First-principles data

We ran optB88-vdW on titanium niobium nitride (Ti2Nb3N5) in C2/m, no. 12 (-1% strain applied along the [100] axis) and found that its density of states within about 0.2 eV of the Fermi energy is 0.441 states/eV per atom.

We ran TPSS on yttrium orthoaluminate in R3m, no. 160 and found that its theoretical lowest direct bandgap is 3.625 eV.

When InGa3Te2Se2 in P3m1, no. 156 is calculated with r2SCAN+D3(BJ)-ATM, the enthalpy of formation is -0.49 eV/atom.

When zinc nickel oxide (Zn2NiO3) in P-3m1, no. 164 (biaxially strained by -2% in the (0001) plane) is calculated with r2SCAN+rVV10, the net spin moment is 0.00 μ_B/atom.

When barium zirconium nickel oxide (Ba2Zr2Ni3O8) in I4/mmm, no. 139 is calculated with DFT-LDA, the net spin moment is 0.00 μ_B/atom.

We ran DFT-LDA on ordered Sn0.5Ge0.5O2 in Cmmm, no. 65 (biaxially strained by -0.5% in the (001) plane) and found that its theoretical VBM–CBM gap is 0.93 eV.

We ran SevenNet-0+D3(BJ) (machine-learned potential) on zirconium platinum selenide (ZrPtSe4) in P2/m, no. 10 (strained +2.25% in shear between [001] and [010]) (remark: without LO-TO splitting) and found that its highest Γ-point phonon frequency is 206 cm⁻¹.

We ran PET-OMat-S (machine-learned potential) on Fe2Pt3Pd3 in P4mm (+2.4% biaxial strain in the (001) plane, other dimensions held) and found that its strain-induced change in total energy is 20.56 meV per atom and its average in-plane stress (tensile positive) is 8.858 GPa.